Q: What does r²SCAN+rVV10 give for Rb$_{2}$Te$_{2}$ [Pbam] (gap: HSE06, wavelength: 500, thickness: 500)?
A: The calculated Kane energy parameter of the lowest vertical band-to-band transition is 0.00 eV.

Q: What does r²SCAN, averaged at 300 K give for HgSn(BO3)2 [R-3]?
A: The average hole effective mass is 1.92 m_e.

Task: estimate the HSE06 result for SrC$_{2}$-II [C2/c].
Answer: calculated minimum direct band gap 3.83 eV

Q: What does r²SCAN+rVV10 give for NaBaP [P6$_{3}$/mmc]?
A: The calculated energy band gap is 0.98 eV.